Simulation summary

With r2SCAN, we obtain for Sc4TiN5 (I4/m) a K_0 of 229 GPa.
Calculations on the (103) surface of SrRhPtSn2 (P4/nmm) with r2SCAN yield a surface energy of 1.0 J/m2.
With r2SCAN0, we obtain for BaHgHf7O16 (R3) a computed smallest direct gap of 4.79 eV, a theoretical density of 9.80 g/cm^3 and a signed distance to the hull of all other phases (positive above) of 64 meV atom⁻¹.
With r2SCAN, we obtain for MgCd2Se2S (Cmc21) an E_f of -1.0 eV/atom.
With HSE06 with spin-orbit coupling where it matters, at 300 K, we obtain for Pb2S5 (P1) a HSE06 hole DOS mass of 0.83 m_0.
With r2SCAN+rVV10, we obtain for PdRh2Te6 (C2/m) a magnetic moment of 0.0 μB per atom.
With r2SCAN, we obtain for a neutral O vacancy in Sr2SmSbO6 (P21/c) (remark: 4f moments left out) a M_tot(with vacancy) − M_tot(pristine) of 0.00 μB.
Calculations on a (10-10)-oriented V4Al2CN surface (P-3m1) with r2SCAN yield a surface energy of 2.1 J/m2.